bare rutile TiO2(110), O atom (in ClMoO2; bonded to Mo) of the adsorbed product of the step MoO2Cl2 → MoO2Cl* + Cl*, coverage 0.87 per nm² by HSE06 ΔSCF on r2SCAN+rVV10 geometries (remark: not checked against measurements; the product may have lower forms) => core-level O 1s binding-energy shift (relative to O bonded to Mo in gaseous MoO2Cl2) -1.55 eV